Simulation summary

crystal  space group  method  atomic volume [Å^3/atom]
C8H7BrSe2  P-1  HSE06+D3  13.5
monoclinic C₅H₄Cl₂OS₂  C2/c, no. 15  SevenNet-0+D3(BJ) (machine-learned potential)  13.9